DFT results

BiSbTe3 (P2/m), N on Te's site, an ordered alloy, on the 2n site with 1 Sb + 2 Bi neighbours at a mean 3.04 Å; HSE (remark: this method missed its lab check); most positive stable charge 0.00 e; lower limit of the stable charge states -1 e